TiTa2W3RuOs2Sn (P4/nmm, No. 129)
functional: Meep, on r²SCAN
wire grid's extinction ratio at 248 nm: 35.4 dB
wire grid's transmittance at 248 nm: 48 %